When Ba2SrAu6 in No. 162 is calculated with r²SCAN+D4 (remark: doubtful: the average over energy may be far from the value at the Fermi level itself, and can even change the other way), the density of states within about 0.4 eV of the Fermi level is 0.323 states/eV per atom.